First-principles data

According to r2SCAN molecular dynamics, the recoil ejection of GeCl from the surface of Si0.5Ge0.5(100)-(2×1), with one Cl on each dimer atom (kick 50° from the outward normal at a random open azimuth to the group GeCl as a whole, which has 2 Ge-Ge and 1 Ge-Si bonds to the surface and whose Ge lies 2.05 Å below the highest atom, 1.22 nm² cell at 0 K, one trajectory after a recoil of 8.153 eV) has a GeCl displacement along the outward normal at t = 22.01 fs of 0.52 Å, a GeCl displacement along the outward normal at t = 48.74 fs of 1.04 Å, a GeCl displacement along the outward normal at t = 77.84 fs of 1.50 Å, a GeCl displacement along the outward normal at t = 111.41 fs of 2.00 Å, a GeCl displacement along the outward normal at t = 149.15 fs of 2.55 Å and a GeCl displacement along the outward normal at t = 180.83 fs of 3.01 Å.